According to r²SCAN, monoclinic Fe3HfSi2 (#12) has a calculated SOC-corrected band gap of 0.00 eV.
According to r2SCAN+rVV10, orthorhombic C6H8Cl2F3N3 (#63) has an average volume per atom of 10 Å3/atom.
At the r2SCAN+rVV10 level, triclinic Mg3[BPO4(OH)3]2·6H2O (#2) shows a single-crystal elastic constant C24 of -1.3 GPa, a single-crystal elastic constant C25 of 0.1 GPa, a single-crystal elastic constant C26 of 1.0 GPa, a single-crystal elastic constant C34 of 10.0 GPa, a single-crystal elastic constant C35 of 12.7 GPa and a single-crystal elastic constant C36 of 4.9 GPa.
At the r2SCAN+rVV10 level, Rb2PoS3 (P21/c) shows an average Bader volume of Rb of 29.1 Å^3, an average Bader volume of Po of 30.6 Å^3 and an average Bader volume of S of 38.6 Å^3.
According to r²SCAN, arsenopyrite-type RhP2 (P21/c) has a first-neighbor distance r(P–P) of 2.22 Å and a Rh–P nearest-neighbor distance of 2.32 Å.
According to r²SCAN, tetragonal Ga3CuSm (#107) has a 5d-projected electron count per Sm site in the occupied bands of 2.3, a samarium 5d band centre (filled states only, Fermi level at zero) of -2.44 eV, a 3d-projected electron count per Cu site in the occupied bands of 9.7, a copper 3d band centre (filled states only, Fermi level at zero) of -3.72 eV, a 4s-projected electron count per Ga site in the occupied bands of 1.1 and a gallium 4s band centre (filled states only, Fermi level at zero) of -6.71 eV.
At the r²SCAN level, AgAu7Al2 (I4/mmm) shows an interband contribution to ε2 at 0.5 eV of 95, an interband contribution to ε2 at 0.75 eV of 74, an interband contribution to ε2 at 1 eV of 50, an interband contribution to ε2 at 1.25 eV of 30, an interband contribution to ε2 at 1.5 eV of 16 and an interband contribution to ε2 at 2 eV of 6.4.
According to r2SCAN+U, monoclinic cobalt metavanadate (#15) has a hole effective mass at 10° from the a axis of 6.4 m_0, a hole mass along the b-axis of 11 m_0 and a hole effective mass at 10° from the normal to the ab plane of 13 m_0.
At the r²SCAN level, orthorhombic Mo6W5Nb (#71) shows an interband contribution to ε2 at 0.5 eV of 37, an interband contribution to ε2 at 0.75 eV of 31, an interband contribution to ε2 at 1 eV of 32, an interband contribution to ε2 at 1.25 eV of 30, an interband contribution to ε2 at 1.5 eV of 31 and an interband contribution to ε2 at 2 eV of 22.
According to r2SCAN+SOC, monoclinic (H3O)Al(H5O2)F5·2H2O (#7) has a hole-band spin splitting of 0.00 meV and a CB spin splitting of 0.00 meV.
At the r²SCAN level, Sr2Rh4Sn3Ge (P-4m2) shows a 4d-projected electron count per Rh site in the occupied bands of 8.6, a rhodium 4d band centre (filled states only, Fermi level at zero) of -2.42 eV, a 5s-projected electron count per Sn site in the occupied bands of 1.4, a tin 5s band centre (filled states only, Fermi level at zero) of -7.86 eV, a 5p-projected electron count per Sn site in the occupied bands of 2.8 and a tin 5p band centre (filled states only, Fermi level at zero) of -3.06 eV.
At the r²SCAN level, orthorhombic SnPd3Te (#26) shows a ρλ product along the least favorable axis of 27.7 ×10⁻¹⁶ Ω m².